DFT results

crystal  symmetry  functional  ΔH_f [eV per atom]
LaPdPb  P-62m  DFT (PBEsol)  -0.78